DFT results

Within HSE06 hybrid DFT, ThNF (F-43m) is found to have an average volume per atom of 15.2 Å3/atom.